HSE06 hybrid DFT gives Mg5S3SeTe (No. 44) a theoretical smallest direct gap of 2.831 eV.

r2SCAN meta-GGA gives the Ca-Au-Ga compound Ca2Au2Ga (No. 12) an a-axis length of 7.323 angstrom, a b-axis lattice constant of 8.923 angstrom, a lattice constant c of 4.378 angstrom, a mass density of 7.859 g/cc, a mean NN distance of 2.848 angstrom and a mean nearest-neighbour (NN) distance of gold for a coordination number of 10 of 3.001 angstrom.

DFT-LDA predicts that the Hf-Pd-Au compound Hf2PdAu (No. 225) has a theoretical bandgap of 0.0 eV.

r2SCAN meta-GGA predicts that Al4PAs3 (No. 115) has a bulk modulus B_0 of 80 GPa.

r2SCAN meta-GGA predicts that Cd3Zn3Se5Te (No. 156) has a theoretical bandgap of 0.9 eV.

r2SCAN+rVV10 gives ZrPdNiSn (F-43m) a V/N of 17 Å³ per atom.

DFT (PBEsol) predicts that the iron boride FeB2 (No. 62) (at 10 GPa) has a lowest optical-branch frequency at the BZ center (negative for an imaginary mode) of 265.6 cm⁻¹, a lattice thermal conductivity (κ_xx + κ_yy + κ_zz)/3 at 300 K of 64.19 W/m·K and a mean phonon thermal conductivity κ_ph at 300 K, excluding phonon-isotope scattering of 67.10 W/m·K.

HSE06 hybrid DFT predicts that LaC2 (I4/mmm) (on the lattice of EuC2) has a D(E) averaged from about 0.2 eV below to about 0.2 eV above E_F of 0.296 states/eV per atom and a Fermi velocity averaged over the Fermi surface of 8.523 10⁵ m/s.

HSE06 hybrid DFT gives Ga6AlAsSb6 (No. 44) (under uniaxial strain of -1% in the [100] direction) a V/N of 28 Å³ per atom.

r2SCAN+rVV10 gives BSeF (No. 156) (remark: doubtful: it includes the strain energy of another functional's geometry) an E_form of -1.4 eV per atom.

PET-OMAD-S (machine-learned potential) gives Mg4GeSe5 (I4/m) a V/N of 21 Å³ per atom.

PET-OMat-S (machine-learned potential) predicts that the copper silver oxide CuAg3O2 (No. 12) (remark: doubtful: the cell and its end members may not have kept one structure) has an enthalpy of mixing ΔH_mix from the Cmcm end members Cu2O and Ag2O of -39.06 meV/atom.

DFT (PBEsol) gives MgHgBeS3 (Imm2) (remark: without LO-TO splitting) a highest optical phonon frequency at Γ of 526 cm⁻¹.

DFT (PBEsol) predicts that the tin lead oxide Sn3PbO8 (No. 6) has a reciprocal of the direction-averaged inverse hole effective mass of 1.901 m_0, a G_VRH of 52.30 GPa, a Young's modulus (Voigt–Reuss–Hill average) of 136.3 GPa, a highest Gamma-point phonon wavenumber of the calculated cell of 610.9 cm⁻¹, an enthalpy of mixing ΔH_mix from the Pnma end members PbO2 and SnO2 of 9.872 meV/atom and a Poisson's ratio from the Hill-averaged bulk and shear moduli of 0.303.

DFT (PBEsol) gives ZnIr2Te4 (Fd-3m) (remark: without LO-TO splitting) a highest optical phonon frequency at Γ of 210 cm⁻¹.

DFT (PBEsol) predicts that the potassium lithium titanium selenide K2Li2TiSe4 (No. 12) (remark: without LO-TO splitting) has a highest optical phonon frequency at Γ of 437 cm⁻¹.

SCAN+rVV10 gives the cesium rubidium lithium antimonide CsRbLiSb (No. 11) a V/N of 40 Å³ per atom.

PET-OMAD-S (machine-learned potential) gives BeAg2GeS4 (No. 121) a bulk modulus B_0 of 74 GPa.

PET-OMAD-S (machine-learned potential) gives Ge5SSe2Te2 (No. 160) a bulk modulus B_0 of 43 GPa.

r2SCAN meta-GGA predicts that the strontium barium sulfide SrBa3S4 (No. 65) has a mass density of 4.104 g/cc, a mean NN distance of 3.138 angstrom, an a-axis length of 8.961 angstrom, a b-axis lattice constant of 12.66 angstrom, a lattice constant c of 4.477 angstrom and an average nearest-neighbor distance at the 6-coordinate Ba site of 3.186 angstrom.

DFT (PBEsol) predicts that the Hf-In compound Hf3In (No. 223) has a Poisson's ratio from the Hill-averaged bulk and shear moduli of 0.275, a speed of sound (longitudinal, polycrystalline) of 3.919 km s⁻¹, a polycrystalline transverse sound velocity of 2.183 km s⁻¹ and a Debye temperature derived from elastic moduli of 262.4 K.

r2SCAN+D3(BJ) gives TiWS2Se2 (P-3m1) (at 6 GPa) a D(E) averaged from about 0.2 eV below to about 0.2 eV above E_F of 0.312 states/eV per atom.

HSE06 hybrid DFT predicts that CaGe2O5 (P-1) (-2% biaxial strain in the (100) plane) has a lowest optical-branch frequency at the BZ center (negative for an imaginary mode) of 95.17 cm⁻¹.

LDA (VWN) gives the Sc-Zr-Rh-Cu compound ScZrRhCu (No. 216) a D(E) averaged from about 0.2 eV below to about 0.2 eV above E_F of 0.770 states/eV per atom and a Fermi velocity averaged over the Fermi surface of 3.815 10⁵ m/s.